First-principles data

- rhombohedral calcium gold nitride Ca₂AuN (#160): r2SCAN+rVV10 (remark: doubtful: it includes the strain energy of another functional's geometry) formation energy -0.9 eV/atom
- WRuIr2 (P4/mmm): PET-OMat-S (machine-learned potential) formation energy -0.3 eV/atom
- cubic LiNbRhIn intermetallic (#216): RPA@r2SCAN formation energy -0.4 eV/atom
- MgLaYAl (F-43m): SCAN (remark: doubtful: it includes the strain energy of another functional's geometry) formation energy -0.3 eV/atom
- trigonal MoTiSi₃C₅ (#156): OFR2 formation energy 0.0 eV/atom
- hexagonal YAu₂Zn₃ intermetallic (#191): HSE formation energy -0.5 eV/atom
- ZrTiSnS6 (P3m1): GGA-PBEsol (remark: doubtful: it includes the strain energy of another functional's geometry) formation energy -1.1 eV/atom
- cubic ScZrRuIr intermetallic (#216): RPA@r2SCAN formation energy -0.9 eV/atom
- hexagonal zinc carbide Zn₂C (#194): GGA-PBEsol formation energy 1.0 eV/atom
- monoclinic ruthenium germanide RuGe₂ (#12): mBEEF formation energy -0.3 eV/atom
- monoclinic LiTlSSe (#9): GGA-PBEsol formation energy -0.6 eV/atom
- orthorhombic Y₂BC₃ (#44): MACE-MPA-0 (machine-learned potential) formation energy 0.1 eV/atom
- rhombohedral Li₂SiTeO₆ (#146): r²SCAN formation energy -2.0 eV/atom
- monoclinic Sr₂N₂Cl (#15): r2SCAN+rVV10 formation energy -1.5 eV/atom
- trigonal V₃S₄Se₂ (#156): DFT-LDA (remark: doubtful: it includes the strain energy of another functional's geometry) formation energy -0.9 eV/atom
- tetragonal iron cobalt nickel nitride FeCo₂NiN (#123): rVV10 formation energy 0.0 eV/atom
- rhombohedral Pb₃Zn₂SeTe₄ (#160): GGA-PBEsol formation energy -0.2 eV/atom
- trigonal Ti₂AgAl₃ intermetallic (#156): AM05 formation energy -0.1 eV/atom
- monoclinic Ge₆STe₅ (#12): r²SCAN (remark: doubtful: it includes the strain energy of another functional's geometry) formation energy 0.0 eV/atom
- Ca4LaYN4 (P2/m): HSE formation energy -1.0 eV/atom
- orthorhombic AgAlSTe (#24): DFT-LDA formation energy -0.6 eV/atom
- Mg2CdZn3Te6 (P3m1): DFT-LDA formation energy -0.4 eV/atom
- HfZr2C (Cmmm): GGA-PBEsol formation energy -0.4 eV/atom
- SrMg2Bi2 (P-3m1): HSE formation energy -0.7 eV/atom